Simulation summary

r2SCAN gives Y2UPuO8 (Pmmm) a heat of formation of -3.69 eV per atom. r2SCAN predicts that Nb$_3$Cu$_2$N (P4$_1$32, cubic) has an ε$_2$^inter(3 eV) of 17 and an ε$_2$^inter(5 eV) of 8.9.